Calculated properties

According to PBE, a (100)-oriented HfTiGeSi₃ surface (C2, no. 5) (slab thickness = 6.4 Å) has a work function Φ of 4.18 eV.
At the r2SCAN level, a film with its surfaces parallel to the (111) planes of PtNi₃ (~8 Å thick, outermost Pt replaced by Mn) shows a work function Φ of 5.00 eV.
At the PBEsol level, a (112̄0)-oriented Ag₂CuAl surface (P3m1, no. 156) (slab thickness = 8.5 Å) shows a surface energy of 1.26 J/m^2.
At the PBEsol level, F substituting for O in ceria (CeO2) (Fm-3m) (1 in 16) shows an a-axis lattice constant of 5.420 angstrom, an average distance from the dopant site to its 4 nearest neighbors of 2.409 angstrom and a per-atom volume change ΔV/V0 of 1.247 %.
According to rev-vdW-DF2, a (101̄0)-oriented TaNb₂N₃ surface (R32, no. 155) (slab thickness = 4.4 Å) (remark: doubtful: it includes the strain energy of another functional's geometry) has a surface energy of 3.39 J/m^2.
According to PBEsol, Ga₄Al₂PN₅ (C2, no. 5) has a bulk modulus B0 of 163 GPa.
According to PET-OMAD-S+D3(BJ) (machine-learned potential), WSeTe (P6₃mc, no. 186) has an enthalpy of formation of -0.29 eV/atom.
At the PBE level, the (100) surface of TiNiSi (P4/nmm) (3.6 Å film) shows a mean NN distance of 2.379 angstrom, a distance between the top and bottom atomic planes of the slab of 2.083 angstrom and a closest atom–atom distance of 2.296 angstrom.
According to r2SCAN, a neutral Cu interstitial in Cd3SeTe2 (C2) (24-atom cell) has a density of states within about 0.4 eV of the Fermi energy of 0.160 states/eV per atom.
According to vdW-DF-cx, the (110) surface of CrS2 (I-42d) (9.0 Å film) has a work function Φ of 5.57 eV.
At the LDA level, N substituting for C (site 5 of 5) in Al4HfZrC5 (Cm) (1 in 15) shows a density of states within about 0.4 eV of the Fermi energy of 0.134 states/eV per atom.
At the LDA level, In₅GaAs₂PSb₃ (Pm, no. 6) (remark: doubtful: it includes the strain energy of another functional's geometry) shows an E_mix (ref. In₅GaAs₃Sb₃ and In₅GaP₃Sb₃, both Pm) of -1.338 meV/atom.
At the PBEsol+D3(BJ) level, LiAg₂Cd (Fm3̄m, no. 225) shows a computed Eg of 0.00 eV.
According to r2SCAN+SOC, a neutral Mo vacancy (site 2 of 2) in TaW₂Mo₂N₅ (P3m1, no. 156) (40 atoms per supercell) has a density of states within about 0.4 eV of the Fermi energy of 0.404 states/eV per atom.
At the revPBE level, BaPbHfZrO₆ (Pmmm, no. 47) (remark: doubtful) shows an electron band mass of 0.67 m0.
At the SCAN level, a Ge-for-Al substitution (next to 6 Al and 6 Ta) in Ti₃Ta₃Al₂C₄ (P3m1, no. 156) (1/8 substitution) (remark: doubtful: it includes the strain energy of another functional's geometry) shows a substitutional energy of 0.36 eV.
According to PBE, a (100)-oriented YNi₂Si₂ surface (I4/mmm, no. 139) (slab thickness = 3.9 Å) has a work function Φ of 4.25 eV.
At the r2SCAN level, a (112̄0)-oriented MgZn₃S₂Se₂ surface (P3m1, no. 156) (slab thickness = 8.0 Å) shows a computed Eg of 2.84 eV.
According to PBEsol, ThRu₂Ge₂ (I4/mmm, no. 139) has an elastic stiffness constant C33 of 260.9 GPa, an elastic stiffness constant C44 of 75.78 GPa, a Voigt-Reuss-Hill Poisson ratio ν_VRH of 0.306, a longitudinal acoustic velocity (polycrystalline average) of 4.995 km s⁻¹, an aggregate shear-wave velocity VS of 2.642 km s⁻¹ and a Debye temperature from elastic constants of 336.4 K.
According to PBEsol, a sheet of ZrSnSe4 has a density of states within about 0.4 eV of the Fermi energy of 0.229 states/eV per atom.
At the r2SCAN level, ordered PdSi₀.₂₅Ge₀.₇₅ (I4mm, no. 107) shows a computed Eg of 0.00 eV.
According to LDA, B1 GaN (remark: doubtful: the gap is so narrow that the bands may be crossed or inverted) has a computed Eg of 0.06 eV. Measurements on GaN (phase not stated) find a band gap of 3.5 eV (300 K, direct, approximate).
According to PBE+rVV10L, In₂GaTe₄ (P3m1, no. 156) (remark: doubtful: it includes the strain energy of another functional's geometry) has an enthalpy of formation of -0.21 eV/atom.
At the PBEsol level, a (110)-oriented chalcopyrite CdGeAs₂ surface (I4̄2d, no. 122) (slab thickness = 8.4 Å) shows a computed minimum vertical band gap of 0.812 eV. In experiments on bulk CdGeAs2 (I-42d), the band gap is 0.52 eV (298 K).
At the rVV10 level, Ga substituting for Ge in Sc2Ge2Te5 (P-3m1) (1 in 8) shows an a-axis lattice constant of 4.225 angstrom, a unit-cell edge length c of 17.28 angstrom, an average distance from the dopant site to its 6 nearest neighbors of 3.063 angstrom and a per-atom volume change ΔV/V0 of -0.217 %.
At the BLYP level, a (112̄0)-oriented InGa₂AsSb₂ surface (P3m1, no. 156) (slab thickness = 6.6 Å) shows an IP of 4.40 eV.
At the PBE level, a Co substitutional in fcc Cu (1/27 substitution) shows a density of states within about 0.4 eV of the Fermi energy of 0.380 states/eV per atom, a net spin magnetic moment per cell of 0.065 μB, a maximum atom-resolved spin moment of 0.072 μB and a spin polarisation near the Fermi level of -24.69 %.
According to PBEsol, a neutral Al vacancy in NbCo₂Al (P4/mmm, no. 123) (32 atoms per supercell) has a density of states within about 0.4 eV of the Fermi energy of 0.936 states/eV per atom.
According to HSE06@PBE, a freestanding sheet of WMoS₂Se₂ (Cm, no. 8) (5 monolayers) has a conduction band minimum below the vacuum level of 3.75 eV.
According to LDA, a (001)-oriented YN surface (Fm3̄m, no. 225) (slab thickness = 12.1 Å) has a conduction band minimum below the vacuum level of 3.42 eV.
At the HSE03 level, Ba₄Hf₂ZrPbO₁₂ (I4/mmm, no. 139) shows a computed Eg of 3.48 eV.
According to PBEsol+D3(BJ), a freestanding sheet of As₂Sb₂SeTe₅ (Pm, no. 6) (1-layer-thick film) (remark: doubtful) has an IP of 4.72 eV.